DFT results

With ωB97M-V/SMD//B3LYP-D4 with no outer waters, we obtain for aqueous [WCl(OH)5]²⁻ (octahedral, triplet) a bond order between tungsten and chlorine from Wiberg analysis of 0.46, a lowest W–hydroxide bond order (Wiberg) of 0.57 and a maximum tungsten–hydroxide bond order (Wiberg) of 0.63.